Calculated properties

Calculations on Ru₃ScC (space group Pm3̄m) with MACE-MPA-0 (machine-learned potential) yield a softest optical mode frequency at q = 0 (negative if unstable) of 113.4 cm-1.

With MACE-MPA-0 (machine-learned potential), we obtain for delafossite CuLaO₂ (uniaxial [112̄0] strain of +1%) a softest optical mode frequency at q = 0 (negative if unstable) of 110.5 cm-1.

Calculations on Ni2Al3 (space group I4/mmm) with DFT-HSE06 yield a softest optical mode frequency at q = 0 (negative if unstable) of 143.8 cm-1.

Calculations on TiZrHfBa₃O₉ (space group P3m1) (biaxially strained by +2% in the (0001) plane, cell otherwise fixed) with DFT-r2SCAN yield a softest optical mode frequency at q = 0 (negative if unstable) of 23.30 cm-1.